Calculated properties

[DFT (r2SCAN)] SrAgPO4 (Cmcm): electron effective mass = 0.43 m₀
[rVV10] TlIn3F4 (I4mm): electron effective mass = 0.32 m₀
[DFT (r2SCAN)] BaHfN2 (I-42d) (remark: doubtful): electron effective mass = 0.84 m₀
[DFT (PBEsol)] Li3Sr3P2Sb (P-62m): electron effective mass = 0.29 m₀